Simulation summary

DFT (r2SCAN) predicts that orthorhombic Co₂Ni₅Cu (Immm, no. 71) has a CIELAB lightness of 86, an a* coordinate in CIELAB color space of 0.00, a CIELAB yellow-blue coordinate b* of 3 and a CIELAB chroma C* of 3.